{"formula": "CuGe2As3", "sg": "#44", "case": "(010) surface, 17.7 Å thick film", "xc": "HISS+SOC", "remark": "doubtful: it includes the strain energy of another functional's geometry", "surface energy γ [J/m^2]": 0.86}
{"formula": "Ge6SiC", "sg": "#160", "case": "V(Ge)^0 defect (site 1 of 6), 32 atoms per supercell", "xc": "SOGGA11", "density of electronic states g(E) within roughly 0.4 eV on either side of the Fermi level [states/eV per atom]": 0.222}
{"formula": "Mg2AlTaN4", "sg": "#31", "case": "O(N) defect (site 3 of 3), site fraction 1/16", "xc": "DFT (r2SCAN)", "total spin magnetic moment of the cell [μ_B]": 1, "largest local magnetic moment (spin contribution) [μ_B]": 0.187}
{"formula": "CuZn3Ga", "sg": "Cmcm", "case": "(010) surface, 11.5 Å film", "xc": "PET-MAD-S 1.6 (machine-learned potential)", "surface energy γ [J/m^2]": 0.96}
{"formula": "HfTi3P2", "sg": "#107", "case": "V(P)^0 defect (next to 1 Hf and 8 Ti), 30-atom simulation cell, with respect to the elemental phases", "xc": "DFT (r2SCAN)", "defect formation enthalpy ΔHf [eV]": 5.06}
{"formula": "InGaWO6", "sg": "P-421m", "case": "(100) surface, 9.4 Å film", "xc": "hybrid DFT (HSE06)", "surface energy γ [J/m^2]": 0.88}
{"formula": "GeSbTe3", "sg": "#160", "xc": "hybrid DFT (HSE06)", "density of electronic states g(E) within roughly 0.2 eV on either side of the Fermi level [states/eV per atom]": 0.415}
{"formula": "Y2Ni3AlSi4", "sg": "#115", "xc": "DFT-PBEsol", "density of electronic states g(E) within roughly 0.4 eV on either side of the Fermi level [states/eV per atom]": 0.317}
{"formula": "t-lanthanum vanadate", "case": "Ca(La) defect, site fraction 1/6", "xc": "DFT (r2SCAN)", "total spin magnetic moment of the cell [μ_B]": 1, "largest local magnetic moment (spin contribution) [μ_B]": 0.065}
{"formula": "NiAs-type scandium monotelluride", "sg": "#194", "case": "B(Te) defect, x_B = 12.5%", "xc": "r²SCAN-L", "density of electronic states g(E) within roughly 0.4 eV on either side of the Fermi level [states/eV per atom]": 0.602}
{"formula": "PtNi8", "sg": "#139", "xc": "EV93", "magnetic moment [μB/atom]": 0.63}
{"formula": "Ba6NO3F2", "sg": "#12", "case": "V(Ba)^0 defect (site 2 of 2), 36 atoms per supercell", "xc": "hybrid DFT (HSE06)", "density of electronic states g(E) within roughly 0.4 eV on either side of the Fermi level [states/eV per atom]": 0.132}